First-principles data

[transition-state theory on rev-vdW-DF2//r2SCAN+rVV10] bare TiN(100) surface, reaction CH3O3S* → CH3O2S* + O* at a full inhibitor layer of methanesulfonic acid (bound by MeSO3H → CH3SO3* + ½ H2; 5.6 per nm²), 1.78 nm² periodic slab model (remark: r2SCAN+rVV10 missed its lab check on layers' densities and losses; the products may lie far above their lowest places; with estimated vibrations): log10 of the reverse rate constant in s⁻¹ at 250 °C = 10.5
[transition-state theory on rev-vdW-DF2//r2SCAN+rVV10] a-HfO2 (6.7 OH/nm²), reaction [C2H5O]* + Hf(NEtMe)4 → NEtMe* + [C2H5O]Hf(NEtMe)3 (Hf(NEtMe)4 = tetrakis(ethylmethylamido)hafnium) at a full inhibitor layer of ethanol (bound by EtOH + OH* → C2H5O* + H2O; 5.9 per nm²), less one molecule per cell,, at a gas pressure of 10 Pa, in a 1.19 nm² simulation cell (remark: not checked against measurements; from a constrained structure, not a true saddle; one patch of a glass that a learned potential made; with estimated vibrations): log10 of the reverse rate constant in s⁻¹ at 250 °C = -3.3, log10 of the reaction probability at 250 °C = -22.3
[transition-state theory on r2SCAN+rVV10] clean tungsten (110) surface, reaction MoF6 → MoF5* + F* at a full inhibitor layer of ethanol (bound by EtOH → C2H5O* + ½ H2; 6.7 per nm²), at a gas pressure of 10 Pa, in a 1.48 nm² simulation cell (remark: not checked against measurements; from a constrained structure, not a true saddle; the rate leaves out the wait in a deeper state, so may be far too fast; the top may be a constrained point on the way into the layer; with estimated vibrations): log10 of the reverse rate constant in s⁻¹ at 400 °C = -1.4, log10 of the reaction probability at 400 °C = 0.0